First-principles data

1. scandium indium yttrium antimonide (Sc2In3YSb6) in P3m1: MGGAC electronic density of states near the Fermi level (within about 0.4 eV) 0.336 states/eV per atom
2. yttrium manganese iron silicide (Y2Mn3FeSi4) in P-4m2: DFT-r2SCAN net spin moment 0.89 μB/atom
3. Cl3Ge in R-3: r2SCAN+D3(BJ) calculated smallest valence-to-conduction band gap at the same k-point 3.986 eV
4. potassium aluminum hydride (K2AlH5) in P4/mmm: vdW-DF-cx stiffness matrix element C13 10.36 GPa, stiffness matrix element C33 68.19 GPa, stiffness matrix element C44 18.18 GPa, Poisson's ratio from the Hill-averaged bulk and shear moduli 0.200, aggregate compressional wave velocity VP 5.387 km s⁻¹, transverse acoustic velocity vT in polycrystalline form 3.298 km s⁻¹